[HISS] tetragonal PdPt₃Y₄ (No. 123): density of electronic states g(E) within roughly 0.2 eV on either side of the Fermi level = 0.458 states/eV per atom
[HSE06] MoMnFeAl (P4mm): density of electronic states g(E) within roughly 0.2 eV on either side of the Fermi level = 0.197 states/eV per atom, mean magnitude of the group velocity on the Fermi surface = 4.031 10⁵ m/s, shear modulus (VRH average) = 157.8 GPa, VRH Young's modulus = 387.0 GPa, elastic stiffness coefficient c11 = 470.3 GPa, elastic stiffness coefficient c12 = 137.0 GPa
[PBEsol+U] cubic MnZr₃O (No. 221): density of electronic states g(E) within roughly 0.2 eV on either side of the Fermi level = 0.960 states/eV per atom, spin polarization P close to the Fermi level = -33.99 %, largest on-site spin moment = 4.285 μB
[MS-PBEl] tetragonal CuPdSbO (No. 129), in the PdCuAsO lattice: density of electronic states g(E) within roughly 0.2 eV on either side of the Fermi level = 0.413 states/eV per atom
[r²SCAN-L] Hf3NbN4 (P-6m2): density of electronic states g(E) within roughly 0.2 eV on either side of the Fermi level = 0.359 states/eV per atom
[GGA-PBEsol] tetragonal Mo₅Ta₂Ti (No. 139) (remark: doubtful: the average over energy may be far from the value at the Fermi level itself, and can even change the other way): density of electronic states g(E) within roughly 0.2 eV on either side of the Fermi level = 0.743 states/eV per atom
[revTPSS] tetragonal ZnAg₂Au (No. 123): density of electronic states g(E) within roughly 0.2 eV on either side of the Fermi level = 0.283 states/eV per atom, mean magnitude of the group velocity on the Fermi surface = 11.34 10⁵ m/s
[r²SCAN+SOC] orthorhombic PtCu₂ (No. 63): density of electronic states g(E) within roughly 0.2 eV on either side of the Fermi level = 0.308 states/eV per atom
[TM] trigonal VNbN (No. 157): density of electronic states g(E) within roughly 0.2 eV on either side of the Fermi level = 0.456 states/eV per atom
[HSE06+D3(BJ)] monoclinic HgNbI₄ (No. 12): density of electronic states g(E) within roughly 0.2 eV on either side of the Fermi level = 0.289 states/eV per atom
[LDA] tetragonal TaMgSb (No. 129): density of electronic states g(E) within roughly 0.2 eV on either side of the Fermi level = 0.748 states/eV per atom
[GGA-PBEsol] Ti2W5 (R-3m): density of electronic states g(E) within roughly 0.2 eV on either side of the Fermi level = 0.806 states/eV per atom, shear modulus (VRH average) = 95.47 GPa, VRH Young's modulus = 254.6 GPa, elastic stiffness coefficient c11 = 372.4 GPa, elastic stiffness coefficient c12 = 196.4 GPa, elastic stiffness coefficient c13 = 185.2 GPa
[r²SCAN+D3(BJ)] hexagonal SnInSb (No. 186), uniaxial [0001] strain of +2.4%, laterally clamped: density of electronic states g(E) within roughly 0.2 eV on either side of the Fermi level = 0.394 states/eV per atom, strain-induced change in total energy = 3.136 meV per atom, uniaxial stress (tension positive) = 1.371 GPa
[r²SCAN+rVV10] monoclinic Ni₃Ti₂ (No. 12), in the Ti₂Pt₃ lattice: density of electronic states g(E) within roughly 0.2 eV on either side of the Fermi level = 1.050 states/eV per atom
[GW (G0W0@PBEsol)] HfRu2In (Fm-3m): density of electronic states g(E) within roughly 0.2 eV on either side of the Fermi level = 1.083 states/eV per atom, mean magnitude of the group velocity on the Fermi surface = 2.625 10⁵ m/s
[r²SCAN] tetragonal ZnCuY₂As₂O₂ (No. 115), +2.4% biaxial strain in (110), no Poisson relaxation: density of electronic states g(E) within roughly 0.2 eV on either side of the Fermi level = 0.177 states/eV per atom, strain-induced change in total energy = 11.05 meV per atom, half-trace of the in-plane stress tensor (compression negative) = 4.128 GPa
[HSE06] β-MoB (Cmcm), +1.6% biaxial strain in the (001) plane, other dimensions held: density of electronic states g(E) within roughly 0.2 eV on either side of the Fermi level = 0.364 states/eV per atom, mean magnitude of the group velocity on the Fermi surface = 7.135 10⁵ m/s, strain-induced change in total energy = 12.75 meV per atom, half-trace of the in-plane stress tensor (compression negative) = 12.04 GPa
[HSEsol] tetragonal CuPtW (No. 107): density of electronic states g(E) within roughly 0.2 eV on either side of the Fermi level = 0.303 states/eV per atom, mean magnitude of the group velocity on the Fermi surface = 6.780 10⁵ m/s
[HSE03] orthorhombic Nb₃B₄ (No. 71): density of electronic states g(E) within roughly 0.2 eV on either side of the Fermi level = 0.262 states/eV per atom
[LDA+SOC] tetragonal Fe₂Pt₅Ni (No. 139): density of electronic states g(E) within roughly 0.2 eV on either side of the Fermi level = 1.200 states/eV per atom, largest on-site spin moment = 3.006 μB, highest atom-resolved orbital moment m_L in absolute value = 0.084 μB
[r²SCAN+D4] tetragonal Bi₂AgAsS₂ (No. 119), at 1 gigapascals: density of electronic states g(E) within roughly 0.2 eV on either side of the Fermi level = 0.243 states/eV per atom
[WC] tetragonal SnCuPd₂ (No. 139): density of electronic states g(E) within roughly 0.2 eV on either side of the Fermi level = 0.454 states/eV per atom, mean magnitude of the group velocity on the Fermi surface = 6.856 10⁵ m/s
[WC] rhombohedral In₂Ga₃P₂Bi₃ (No. 160): density of electronic states g(E) within roughly 0.2 eV on either side of the Fermi level = 0.106 states/eV per atom
[HSE06] NaCl-type ZnSe: density of electronic states g(E) within roughly 0.2 eV on either side of the Fermi level = 0.157 states/eV per atom, mean magnitude of the group velocity on the Fermi surface = 3.835 10⁵ m/s